## one B atom filling a single Zr vacancy 4.3 Å beneath the Si-terminated (021) facet of ZrSi₂, axes c < a < b, B relaxes off the site
rev-vdW-DF2 results
remark: this method missed its lab check on pure metals; metastable, as a structure with a displaced host atom lies lower
B-on-Zr defect formation energy E_f (chemical potentials: gas-phase BH₃ − 3/2 H₂ for B, elemental solid for Zr): 4.02 eV

## Ru(101̄0) with one Ru atom 4.6 Å below the surface replaced by S
BEEF-vdW on rescaled rev-vdW-DF2 geometries results
remark: the same calculation in rev-vdW-DF2 missed its lab check on pure metals
reaction energy for substituting S for Ru, consuming H₂S(g) and releasing H₂(g) and Ru(s): 2.04 eV